## H₂O + GeH₂F(SiH₃) reaction yielding H₂ + GeHF(OH)(SiH₃) in water, solutes in molecular (undissociated) form, 1 M in pure water, implicit solvation only
ωB97M-V/C-PCM//B3LYP-D4 results
remark: checked against only a few measurements
Gibbs free energy of reaction at 25 °C: -25.1 kJ/mol

## OH-terminated amorphous SiO₂ (4.1 OH nm⁻²), reaction Ru(PhEt)(Et-chd) → Ru(PhEt)* + Et-chd (with further changes of bonds; Ru(PhEt)(Et-chd) = (1-ethyl-1,4-cyclohexadiene)(ethylbenzene)ruthenium), cell footprint 1.45 nm²
ωB97M-V//r2SCAN+rVV10 results
remark: r2SCAN+rVV10 missed its lab check on barriers; a higher saddle may lie on the way; a lower path may exist; one patch of a glass that a learned potential made; other bonds change too; the products lie above the transition state; the slab has a lower form
ETS − E(separated reactants): 0.39 eV

## an adlayer of dmbd on Ru(0001), 1.59 nm² cell, dmbd: 2,3-dimethylbutadiene
RPBE//rev-vdW-DF2 results
remark: not checked against measurements; a forced packing, past saturation
E_ads per adsorbate at 3.8 nm⁻² (average, negative = bound): 0.90 eV
E_ads per adsorbate at 4.4 nm⁻² (average, negative = bound): 1.61 eV

## adsorbed Al monomer on Si(100)-(2×1) with one H at each end of every surface dimer, incl. any reaction with the surface
r2SCAN+rVV10 results
remark: this method missed its lab check; it reacts with the surface, and a lower structure may well be missing
energy gain on adsorption of an isolated atom, E(slab) + E(free atom) − E(adatom/slab): 1.24 eV